Simulation summary

Formula, Space group, Case, Theory, Remark, Result, lab value
Ga₄AlN₂As₃, #160, -, PET-OMat-S (machine-learned potential), -, GH 39.82 GPa; Young's modulus E in the Hill approximation 102.4 GPa; elastic tensor component C11 127.1 GPa; elastic tensor component C12 53.38 GPa; elastic tensor component C13 44.47 GPa; elastic tensor component C33 182.4 GPa, -
Mg₃InGaO₆, #160, -, HSE06, -, calculated lowest direct bandgap 3.890 eV, -
ordered Ga₀.₅Al₀.₅As₀.₅Sb₀.₅, #26, -, PET-MAD-S 1.6+D3(BJ) (machine-learned potential), -, volume 26 A^3/atom, -
CsHgInCl₆, #149, -, r2SCAN+D4, -, εs 8, -
BN (boron nitride), #216, -2.4% uniaxial strain along [001], GGA-PBEsol, -, calculated energy band gap 3.8 eV, "unstrained BN (cubic, F-43m): band gap = 6.4 eV"
SrPbCdO₂Cl₂, #8, -, SevenNet-l3i5 (machine-learned potential), -, volume 23 A^3/atom, -
Ca₂ZnNi₂, #71, +1.6% biaxial strain in the (100) plane, r²SCAN, -, calculated energy band gap 0.0 eV, -
Zr₂CSb, #194, -, GGA-PBEsol, -, lowest optical phonon frequency at Γ (imaginary shown as negative) 79.72 cm⁻¹, -
MgCu₂Ga, #123, +2.4% shear strain between [100] and [001], HISS, -, calculated energy band gap 0.0 eV, -
cubic cerium dioxide, -, -1.5% uniaxial strain along [001], revTPSS, -, energy relative to the unstrained structure 3.031 meV atom⁻¹; longitudinal stress in uniaxial tension (+) or compression (−) -4.576 GPa, -
Si₃CO₈, #5, -, r²SCAN, -, volume 12 A^3/atom, -
YAgSn2S4, P2/m, -, GGA-PBEsol, -, Debye temperature (elastic) 266.4 K, -
ordered BeZn₀.₅Cd₁.₅Te₃, #1, -, SevenNet-0 (machine-learned potential), -, volume 30 A^3/atom, -
In₂ScAsS₃, #8, -, GGA-PBEsol, doubtful, harmonic mean of the directional hole effective masses 0.386 mₑ, -
SrIn₂I₄, #12, -1.6% biaxial strain in the (010) plane, rev-vdW-DF2, -, volume 41 A^3/atom, -
Ca₂AgMg, #38, -, HSE06, without LO-TO splitting, highest optical phonon frequency at Γ 226 cm⁻¹, -